DFT results

LaSeF (Pnma); r2SCAN+rVV10 shifted to the HSE06 gap; refractive index n (λ → ∞): 2.16; ε$_{∞}$: 4.66; refractive index at 589 nm: 2.26; optical anisotropy Δn in the long-wavelength limit: 0.193; refractive-index anisotropy at 589 nm: 0.232; Abbe number: 15
Sr$_{4}$CaO$_{5}$ (I4/m, #87); r2SCAN shifted to the HSE06 gap; refractive index n (λ → ∞): 1.82; ε$_{∞}$: 3.33; refractive index at 589 nm: 1.86; optical anisotropy Δn in the long-wavelength limit: 0.001; refractive-index anisotropy at 589 nm: 0.001; Abbe number: 38
CeNH (F$\bar{4}$3m, #216); r2SCAN shifted to the HSE06 gap; refractive index n (λ → ∞): 2.97; ε$_{∞}$: 8.82; refractive index at 589 nm: 3.47; E$_{onset}$ (direct absorption, α = 1/μm): 2.70 eV; calculated onset–gap separation (E$_{onset}$ − E$_{gap}$): 0.12 eV; E$_{onset}$ (direct absorption, α = 10/μm): 2.73 eV
K$_{3}$(O$_{2}$)$_{2}$Cl (Immm, #71); r2SCAN shifted to the HSE06 gap; refractive index n (λ → ∞): 1.58; ε$_{∞}$: 2.51; refractive index at 589 nm: 1.76; optical anisotropy Δn in the long-wavelength limit: 0.229; refractive-index anisotropy at 589 nm: 0.366; E$_{onset}$ (direct absorption, α = 1/μm): 2.38 eV
GaPH$_{4}$Cl$_{4}$ (I4$_{1}$/a, #88); r2SCAN+rVV10 shifted to the HSE06 gap; refractive index n (λ → ∞): 1.67; ε$_{∞}$: 2.78; refractive index at 589 nm: 1.69; optical anisotropy Δn in the long-wavelength limit: 0.020; refractive-index anisotropy at 589 nm: 0.021; Abbe number: 42
Zn$_{2}$PtO$_{4}$ (P4$_{3}$22, #95); r2SCAN shifted to the HSE06 gap; refractive index n (λ → ∞): 2.26; ε$_{∞}$: 5.10; refractive index at 589 nm: 2.34; optical anisotropy Δn in the long-wavelength limit: 0.009; refractive-index anisotropy at 589 nm: 0.016; Abbe number: 19
BaAcNpN$_{4}$ (I4mm, #107); r2SCAN shifted to the HSE06 gap + spin-orbit coupling; refractive index n (λ → ∞): 3.02; ε$_{∞}$: 9.10; refractive index at 589 nm: 3.16; optical anisotropy Δn in the long-wavelength limit: 0.087; refractive-index anisotropy at 589 nm: 0.199; E$_{onset}$ (direct absorption, α = 1/μm): 1.23 eV
orthorhombic perovskite yttrium orthoscandate; r2SCAN shifted to the HSE06 gap; refractive index n (λ → ∞): 1.99; ε$_{∞}$: 3.96; refractive index at 589 nm: 2.02; optical anisotropy Δn in the long-wavelength limit: 0.048; refractive-index anisotropy at 589 nm: 0.051; Abbe number: 45
RbY$_{5}$Se$_{8}$ (C2/m, #12); r2SCAN+rVV10 shifted to the HSE06 gap; refractive index n (λ → ∞): 2.40; ε$_{∞}$: 5.74; refractive index at 589 nm: 2.58; optical anisotropy Δn in the long-wavelength limit: 0.090; refractive-index anisotropy at 589 nm: 0.124; E$_{onset}$ (direct absorption, α = 1/μm): 2.80 eV
Ba$_{3}$Si$_{6}$O$_{9}$N$_{4}$ (P3, #143); r2SCAN shifted to the HSE06 gap; refractive index n (λ → ∞): 1.75; ε$_{∞}$: 3.05; refractive index at 589 nm: 1.77; optical anisotropy Δn in the long-wavelength limit: 0.008; refractive-index anisotropy at 589 nm: 0.008; Abbe number: 60
CsMnTe$_{2}$ (C2/m, #12); r2SCAN+rVV10 shifted to the HSE06 gap; refractive index n (λ → ∞): 3.19; ε$_{∞}$: 10.2; refractive index at 589 nm: 2.50; optical anisotropy Δn in the long-wavelength limit: 1.193; refractive-index anisotropy at 589 nm: 0.521; E$_{onset}$ (direct absorption, α = 1/μm): 0.95 eV
Rb$_{2}$Li$_{2}$CoO$_{4}$ (P$\bar{1}$, #2); r2SCAN+U shifted to the HSE06 gap; refractive index n (λ → ∞): 1.82; ε$_{∞}$: 3.32; refractive index at 589 nm: 1.90; optical anisotropy Δn in the long-wavelength limit: 0.099; refractive-index anisotropy at 589 nm: 0.121; Abbe number: 13